Computed values

delafossite silver aluminate (#166) / HSE06 / calculated smallest direct gap: 4.200 eV
PtMn (P4/mmm), +1.6% uniaxial strain along [001], other dimensions held / HSE06 (remark: doubtful: the run may have ended in a false, metastable or unconverged electronic or spin state) / density of electronic states g(E) within roughly 0.4 eV on either side of the Fermi level: 0.255 states/eV per atom / highest Gamma-point phonon wavenumber of the calculated cell: 221.8 cm-1 / max. atomic spin moment m$_s$: 4.433 Bohr magnetons [measured: unstrained PtMn (P4/mmm): ordered moment 4.3 μB (for Mn, atomically ordered)]
SnIrScMg (#216) / r2SCAN / E$_{form}$: -0.62 eV per atom
Fr$_6$Se$_2$IBr (#187), -1% isotropic strain within the (0001) plane / r2SCAN / unit-cell edge length a: 8.611 Å / lattice parameter c: 9.130 Å / ρ$_{calc}$: 4.823 g/cm^3 / avg. NN distance r$_{NN}$: 3.606 Å / minimum distance from Br to its nearest neighbors: 4.306 Å / longest Br–X distance (X = first-shell neighbor): 4.306 Å
Sn$_2$PdCu$_5$ (#139) / vdW-DF-cx / density of electronic states g(E) within roughly 0.4 eV on either side of the Fermi level: 0.324 states/eV per atom
GaPtSi (#216) / r²SCAN+rVV10 / E$_{form}$: -0.53 eV per atom
Cs$_2$FCl (#166) / TASK / m$_e$*: 0.64 m_0
Ba6STeSe4 (#12) / PBEsol / lowest optical phonon frequency at Γ (imaginary shown as negative): 62.53 cm-1 / ⟨ε$_∞$⟩: 5.579 / static refractive index n(0) averaged over directions: 2.362